Compound; Space group; Case; Functional; Upper cut-off frequency enclosing 50% of the integrated spectral thermal conductivity κ(ω) for 100 nm grains [1/cm]; Upper cut-off frequency enclosing 90% of the integrated spectral thermal conductivity κ(ω) for 100 nm grains [1/cm]
RhGaCoO4; P4_122, tetragonal; at 600 kelvin; r2SCAN+U; 86; 174
CoTaTe2; P3m1; at 300 K; r2SCAN+rVV10; 64; 101
VBaAs2O8; P2_1/c, monoclinic; at 600 kelvin; r2SCAN+U; 41; 362
SrCaAg2P2; P-3m1; at 300 K; r2SCAN; 69; 151
Fe2Fr3Cl9; P6_3/mmc, hexagonal; at 300 kelvin; r2SCAN+U+rVV10; 20; 50
DyWB4; Pbam; at 600 K; r2SCAN; 104; 412
Tm2BaO4; Pnma, orthorhombic; at 600 kelvin; r2SCAN; 72; 147
beryllium telluride; R-3m, rhombohedral; at 600 kelvin; r2SCAN+rVV10; 69; 107
Pt3FeO8; P6_3mc, hexagonal; at 600 kelvin; r2SCAN; 76; 170
alpha-quartz-type gallium arsenate; P3_121, trigonal; at 300 kelvin; r2SCAN; 58; 152
TaAgTeO6; P-31c, trigonal; at 600 kelvin; r2SCAN; 70; 273
trirutile lithium hexafluorogermanate; -; at 300 kelvin; r2SCAN; 86; 254
AlGaMgTeSe3; P1, triclinic; at 600 kelvin; r2SCAN+rVV10; 44; 94
AgPdCrO4; Imma; at 300 K; r2SCAN+U; 161; 319
zinc tin phosphide; P-4m2, tetragonal; at 600 kelvin; r2SCAN; 75; 116
PdCaF4; I4/mcm, tetragonal; at 300 kelvin; r2SCAN; 79; 213
beryllium oxide; P6_3/m, hexagonal; at 300 kelvin; r2SCAN; 243; 522
Al3Li4Ge3O12Cl; P-43n, cubic; at 300 kelvin; r2SCAN; 60; 146
PbFCl-type CaHCl; P4/nmm; at 300 K; r2SCAN; 129; 188
3R-RhCuO2; -; at 600 kelvin; r2SCAN; 164; 261
magnesium niobate; P2_1/c, monoclinic; at 600 kelvin; r2SCAN; 87; 335
Hf2SeS3; P-3m1; at 600 K; r2SCAN+rVV10; 49; 115
alpha-PbO2-type GeO2; Pbcn; at 300 K; r2SCAN; 153; 386
CrInO3; R-3, rhombohedral; at 600 kelvin; r2SCAN+U; 88; 251
CuAuS; Cmcm; at 300 K; r2SCAN; 37; 159
Mg7Cu2O9; P-1, triclinic; at 300 kelvin; r2SCAN; 135; 377
SnCdTl2S4; I-42m, tetragonal; at 300 kelvin; r2SCAN+rVV10; 81; 144
BaFeSe2O8; P-1, triclinic; at 300 kelvin; r2SCAN+U; 59; 188
Cd2Ba2As3; C2/m, monoclinic; at 300 kelvin; r2SCAN+rVV10; 41; 96
Cs2LiMnO4; Cmc21; at 300 K; r2SCAN+U; 37; 178
MoSnO4; I4_1md, tetragonal; at 600 kelvin; r2SCAN; 112; 235
melilite-type BeCa2Si2O7; -; at 600 kelvin; r2SCAN; 104; 615